splitting of SiCl3CH3* into CH3* + SiCl3* on the mixed cobalt/silicon-terminated CoSi2(110) surface by RPBE//rev-vdW-DF2 (remark: a lower path, on which other bonds change too, may exist; the reactant is unbound in this method, so this means little) -> activation barrier relative to the adsorbed reactant 2.11 eV
cyclo[CH(SiCl)CHCHCHCH]* dissociation to cyclo[CH(Si)CHCHCHCH]* + Cl* over the Sc/Si-terminated (010) surface of ScSi (indexed with c < a < b) by RPBE//rev-vdW-DF2 -> activation barrier relative to the adsorbed reactant 0.00 eV
the reaction SiH3N(CH3)2* → SiH2N(CH3)2* + H* on Ni/Si-terminated NiSi(111) precovered with 1.9 (EtCp) per nm², 1.54 nm² cell by optB88-vdW//rev-vdW-DF2 (remark: the same calculation in rev-vdW-DF2 missed its lab check on clean surfaces' barriers; the saddle has no imaginary mode on a rigid slab; the saddle is mainly another motion than the bond's breaking) -> activation barrier relative to the adsorbed reactant 0.16 eV
I atom transfer from adsorbed AlHI2 to the Al-terminated NiAl(100) surface, leaving AlHI* by optB88-vdW//rev-vdW-DF2 (remark: the same calculation in rev-vdW-DF2 missed its lab check; the saddle has no imaginary mode on a rigid slab; an earlier saddle may be higher) -> activation barrier relative to the adsorbed reactant 0.01 eV, E_a,app (from the gas-phase reactant) -2.96 eV
surface reaction CCHCHCHCO_ads → CHCHCHC_ads + CO_ads over Rh(100) by optB88-vdW//rev-vdW-DF2 (remark: the same calculation in rev-vdW-DF2 missed its lab check) -> activation barrier relative to the adsorbed reactant 0.38 eV
reaction Ru(CH2CHCHCH2)(PhEt)* → Ru(PhEt)* + CH2CHCHCH2* on Ru(0001) precovered with 7.5 O per nm², 1.59 nm² cell, PhEt: ethylbenzene by RPBE//rev-vdW-DF2 (remark: an adsorbate's ring lies on the surface, and has nearly left its metal; an adsorbed state may be short-lived; the barrier may be far too high, as the path may not begin at the reactant's lowest pose; DFT didn't follow the whole path; the saddle is mainly another motion than the bond's breaking; the reactant is unbound in this method, so this means little) -> activation barrier relative to the adsorbed reactant 1.94 eV
reaction Cu(hfac)2* → Cu(hfac)* + hfac* on Al-terminated θ-CuAl2(001) precovered with 21.9 Cu per nm², 1.83 nm² cell, hfac: hexafluoroacetylacetonate by r2SCAN+rVV10//rev-vdW-DF2 (remark: the same calculation in rev-vdW-DF2 missed its lab check on clean surfaces' barriers; the surface itself rearranges; the layer rearranges into a lower form than its reference; it may split as it lands; counts from the reactant's rearranged layer; the layer is metastable; only an estimate, as no saddle converged) -> activation barrier relative to the adsorbed reactant 0.14 eV
the reaction Al(N(CH3)2)(hfac)* → Al(N(CH3)2)* + hfac* on Al/Cu-terminated η2-CuAl(001) (axes b < c < a), hfac: hexafluoroacetylacetonate by r2SCAN+rVV10//rev-vdW-DF2 (remark: the same calculation in rev-vdW-DF2 missed its lab check; the barrier may be too low, as DFT didn't follow the whole path) -> activation barrier relative to the adsorbed reactant 1.89 eV
reaction MoCp(CO)2(NO)* → MoCp(CO)2* + NO* on Mo(111) by r2SCAN+rVV10//rev-vdW-DF2 (remark: the same calculation in rev-vdW-DF2 missed its lab check; an adsorbate's ring lies on the surface, and has nearly left its metal; it probably has a faster way to split) -> activation barrier relative to the adsorbed reactant 0.16 eV
reaction Si2H6* → SiH3SiH2* + H* on Si-terminated NbSi2(10-12) precovered with 7.8 CH3 per nm², in-plane cell area 1.53 nm² by r2SCAN+rVV10//rev-vdW-DF2 (remark: the same calculation in rev-vdW-DF2 missed its lab check on clean surfaces' barriers; the surface itself rearranges; an adsorbed state may be short-lived; it may split as it lands; the layer rearranges into a higher form than its reference, and a lower one may exist; may include a further rebuilding of the surface; only an estimate, as no saddle converged) -> activation barrier relative to the adsorbed reactant 0.07 eV
the reaction cyclo[C(CH3)(SiCl)CHCHCHCH]* → cyclo[C(CH3)(Si)CHCHCHCH]* + Cl* on Si-terminated HfSi(210) (axes b < c < a) by r2SCAN+rVV10//rev-vdW-DF2 (remark: the same calculation in rev-vdW-DF2 missed its lab check) -> activation barrier relative to the adsorbed reactant 0.30 eV
splitting of Hf(NH3)F4* into HfF4* + NH3* on the mixed hafnium/nitrogen-terminated HfN(100) surface by rev-vdW-DF2 (remark: this method missed its lab check) -> activation barrier relative to the adsorbed reactant 1.07 eV
the reaction C6H6* → cyclo[CCHCHCHCHCH]* + H* on Si-terminated Mo3Si(110) precovered with 17.7 Si per nm², 1.35 nm² cell by r2SCAN+rVV10//rev-vdW-DF2 (remark: the same calculation in rev-vdW-DF2 missed its lab check on clean surfaces' barriers; the search may have missed a lower arrangement of the layer) -> activation barrier relative to the adsorbed reactant 0.98 eV, E_a,app (from the gas-phase reactant) 0.33 eV, transition-state destabilisation relative to the clean surface, both energies referenced to the gas (positive = less stable) -0.20 eV
adsorbed CH3OH splitting into adsorbed CH3 and OH on tetragonal MoSi2(110) with Mo/Si termination by r2SCAN+rVV10//rev-vdW-DF2 (remark: the same calculation in rev-vdW-DF2 missed its lab check) -> activation barrier relative to the adsorbed reactant 1.64 eV, E_a,app (from the gas-phase reactant) 0.68 eV
H2* → 2 H* on Al-terminated Al3Ti(110) at 11.4 Cl nm⁻² precoverage, in-plane cell area 1.4 nm² by rev-vdW-DF2 (remark: this method missed its lab check on clean surfaces' barriers; the surface itself rearranges; an adsorbed state may be short-lived; the layer has a lower arrangement that the search missed; the barrier may be far too high, as the path may not begin at the reactant's lowest pose; may include a further rebuilding of the surface; a lower path may have been missed; DFT didn't follow the whole path) -> activation barrier relative to the adsorbed reactant 0.76 eV
surface reaction Mo(NH3)P(PF3)(ads) → Mo(NH3)P(ads) + PF3(ads) on Mo/N-terminated β-Mo2N(001) by optB88-vdW//rev-vdW-DF2 (remark: the same calculation in rev-vdW-DF2 missed its lab check; only an estimate, as no saddle converged; further bonds break past the saddle; the top lies below the separated reactants or products) -> activation barrier relative to the adsorbed reactant 0.17 eV